DFT results

Formula & System & Method & Remark & ¹⁴N Fermi contact hyperfine constant [MHz] & Nitrogen-14 anisotropic hyperfine parameter (A∥ − a)/2 [MHz] \\
\hline
wurtzite GaN & B$_{\mathrm{Ga}}$-Li$_{\mathrm{Ga}}$ complex, charge -1, spin 1/2, about C1 symmetry, nucleus: N with 1 B at 1.65 Å and 3 Ga at 2.00 to 2.01 Å, 2.51 Å from the atom with the most spin & r²SCAN on HSE06 geometries & in a test radical the isotropic part was over 25% off the all-electron value & 17.0 & 4.41 \\